[r2SCAN meta-GGA] BaCuSn (space group P63/mmc): cell volume per atom = 30.2 Å3/atom
[r2SCAN+rVV10] BiBaRb (space group P63/mmc, No. 194): cell volume per atom = 41.4 Å3/atom
[rev-vdW-DF2] BSF (space group R3m, No. 160): net magnetization = 0.00 μB per atom
[r2SCAN+U] Rb2CoPdF6 (space group P4/mmm): maximum local magnetic moment = 2.60 μ_B, magnetic energy difference ΔE = E_other − EFM (lowest-energy other order) = -203 meV per magnetic atom